DFT results

| Compound | Space group | System | Functional | Remark | Substitution energy [eV] |
|---|---|---|---|---|---|
| behoite (BeH2O2) | - | As on the O site (site 2 of 2), 1-in-16 replacement | HSE | - | 6.84 |
| delta-strontium metasilicate | - | Y on the Sr site (site 3 of 3), 1-in-6 replacement | r2SCAN+rVV10 | - | 1.38 |
| Fe2Si | P-62m | Co substituting for Fe (13-fold site), 1 in 18 | r2SCAN+rVV10 | doubtful: it includes the strain energy of another functional's geometry | 0.17 |
| Fe4OF7 | Imm2 | Ru on the Fe site (site 1 of 3), 1-in-12 replacement | r²SCAN | doubtful: it includes the strain energy of another functional's geometry | 3.25 |
| Pd2Sn | Pnma | Bi substituting for Sn, 1 in 8 | LDA | doubtful: it includes the strain energy of another functional's geometry | 1.31 |
| PbZnSe2 | P63mc | Ag on the Pb site, 1-in-8 replacement | r2SCAN+rVV10 | doubtful | 1.61 |
| A15 V3Au | Pm-3n | Cd on the vanadium site, 1-in-24 replacement | GGA-PBEsol | - | 0.92 |
| In4AlAs3Sb2 | R3m | Te on the Sb site (next to 4 In), 1-in-8 replacement | GGA-PBEsol | - | -0.14 |
| GeSb4Se4 | P-3m1 | Pb on the Ge site, 1-in-4 replacement | rVV10 | - | -0.55 |
| Zr2CoZn | P4/mmm | Nb substituting for Zr, 1 in 16 | r²SCAN | - | 0.58 |
| Mn | Fm-3m | Zn substituting for Mn, 1 in 27 | HSE | - | 0.37 |
| Zr6FeAs2 | P31m | Ga on the As site, 1-in-6 replacement | r²SCAN | - | 1.71 |
| La6Rh2CoAu | R3 | Pd substituting for Rh (next to 1 Au and 6 La), 1 in 8 | r2SCAN+SOC | doubtful: it includes the strain energy of another functional's geometry | 0.10 |
| Y2Cu4GaAl3 | C222 | Zn substituting for Al (4-fold site), 1 in 9 | GGA-PBEsol | - | 0.49 |
| D019 Mn3Ga | P63/mmc | vanadium on the Ga site, 1-in-6 replacement | LDA | not the ground state; doubtful: it includes the strain energy of another functional's geometry | 1.55 |
| Be12Pd | I4/mmm | Cd on the Pd site, 1-in-4 replacement | MACE-MPA-0 (machine-learned potential) | - | 2.75 |